[r²SCAN] Ba3MgIr2O9 (P-3m1), absolute temperature 300 K: median mean free path of heat-carrying phonons = 48 nm, v_median of heat-carrying phonons = 2.9 km s⁻¹, median τ of heat-carrying phonons = 15 ps
[r²SCAN] Sr2Ti2Sb2OF2 (I4/mmm), F 1s core level, reference: LiF, in space group 225: binding energy shift ΔEB = 4.04 eV, core-level binding energy shift due to initial-state effects = 5.75 eV, relaxation contribution to the binding energy shift = -1.71 eV